According to HISS+SOC, monoclinic BaAg2GeS2Te2 (C2) has a mean electron effective mass of 0.44 electron masses.

According to r2SCAN, tetragonal bismuth orthoniobate (I41/a) has a mean electron effective mass of 1.01 electron masses.

According to r2SCAN+rVV10, MgSiO3 (P21/m) has a mean electron effective mass of 0.44 electron masses.

According to PBEsol, Sr5ZnO6 (C2/m) has a mean electron effective mass of 0.34 electron masses.

At the MS0 level, rhombohedral HgGa4P4Se (R3m) shows a mean electron effective mass of 0.10 electron masses.

According to r2SCAN, trigonal HfTiSn2C4 (P3m1) has a mean electron effective mass of 0.54 electron masses.

According to r2SCAN+rVV10, orthorhombic Sc2Se2Te (Immm) has a mean electron effective mass of 0.59 electron masses.

At the LDA level, trigonal BaCa2Bi2 (P-3m1) shows a mean electron effective mass of 0.46 electron masses.

At the PBEsol level, Ba3Y2S6 (I4/mmm) shows a mean electron effective mass of 0.99 electron masses.

At the r2SCAN+rVV10 level, tetragonal AuAlSe2 (P-4m2) (remark: doubtful: the gap is so narrow that the bands may be inverted) shows a mean electron effective mass of 0.07 electron masses.

At the PBEsol+D3 level, trigonal RbLiTeCl6 (P312) (remark: doubtful: it relaxed to a cell whose proportions differ from the given one's by over 8%) shows a mean electron effective mass of 1.06 electron masses.

According to LDA, monoclinic CdZn3Se3Te (Cm) (remark: doubtful: the gap is so narrow that the bands may be inverted) has a mean electron effective mass of 0.07 electron masses.

At the mBJ level, monoclinic zinc chromate(VI) (P2/c) shows a mean electron effective mass of 1.68 electron masses.

According to vdW-DF3-opt1, Cs3RbCu2AsP (Pm) has a mean electron effective mass of 0.39 electron masses.

At the r2SCAN+D3(BJ) level, triclinic Bi2SnSe5 (P1) shows a mean electron effective mass of 0.63 electron masses.

At the PBEsol level, trigonal NaLi2YP2 (P-3m1) shows a mean electron effective mass of 0.41 electron masses.

According to r2SCAN, AgRhPbS4 (Imma) has a mean electron effective mass of 0.56 electron masses.

At the LDA level, Na2SiP2 (Ibam) shows a mean electron effective mass of 0.61 electron masses.

According to r2SCAN, monoclinic K2Cu2SeS (C2/m) has a mean electron effective mass of 0.16 electron masses.

According to PBEsol, trigonal NaLi2ScP2 (P-3m1) (remark: doubtful: the gap is so narrow that the bands may be inverted) has a mean electron effective mass of 0.54 electron masses.

At the optB88-vdW level, orthorhombic Rb2Ag2TiSe4 (C222) (remark: doubtful) shows a mean electron effective mass of 0.97 electron masses.

According to HSE06, rhombohedral La3MoO6 (R-3) (remark: not the ground state) has a mean electron effective mass of 1.72 electron masses.

At the LDA level, rhombohedral Ba2AuN (R3m) shows a mean electron effective mass of 0.23 electron masses.

At the vdW-DF level, rhombohedral Na2CaSnBr6 (R3) shows a mean electron effective mass of 1.61 electron masses.